{"formula": "Ta5W3", "sg": "P4/mmm", "case": "(110) facet, film 9.1 angstroms in thickness", "xc": "HSE06", "work function φ [eV]": 4.9}
{"formula": "PdZrAs2", "case": "(100)-oriented film, approximately 8 Å thick, indexed in the ordered unit cell, with Pt on the outermost Pd sites", "xc": "GGA-PBEsol", "work function φ [eV]": 4.6}
{"formula": "LaYRuCu", "case": "(110) film, about 7 Å thick, with Ag for the outermost Cu", "xc": "HSE06", "work function φ [eV]": 3.3}
{"formula": "HfRhPdSn", "sg": "F-43m", "case": "(110) surface, 6.9 Å film", "xc": "r²SCAN", "work function φ [eV]": 4.2}
{"formula": "Ga3Bi", "sg": "P63/mmc", "case": "(0001) facet, film 4.6 angstroms in thickness", "xc": "r²SCAN", "work function φ [eV]": 4.6}
{"formula": "Sn4SbP2", "sg": "R-3m", "case": "(10-11) facet, film 7.0 angstroms in thickness", "xc": "GGA-PBEsol", "work function φ [eV]": 4.5}
{"formula": "Au5Ag6Ga", "case": "(001)-oriented film, thickness ≈ 12 Å, indexed as {110} in the underlying tetragonal cell, Cd substituted for the outermost Ag", "xc": "BEEF-vdW", "remark": "doubtful", "work function φ [eV]": 4.5}
{"formula": "Rb4PtAs2", "sg": "R-3m", "case": "(11-20) facet, film 5.8 angstroms in thickness", "xc": "AM05", "remark": "doubtful", "work function φ [eV]": 0.7}
{"formula": "MgTiZn2", "sg": "Fm-3m", "case": "(110) surface, 8.9 Å film", "xc": "r²SCAN+D3(BJ)", "work function φ [eV]": 4.4}
{"formula": "CsCrSe2", "sg": "R-3m", "case": "(11-20) facet, film 5.8 angstroms in thickness", "xc": "HSE06", "work function φ [eV]": 3.5}
{"formula": "SrLa4Se5", "sg": "I4/mmm", "case": "(001) facet, film 15.1 angstroms in thickness", "xc": "GGA-PBEsol", "work function φ [eV]": 2.6}
{"formula": "Sc5Al3", "sg": "P4/mmm", "case": "(110) surface, 8.8 Å film", "xc": "GGA-PBEsol", "work function φ [eV]": 3.5}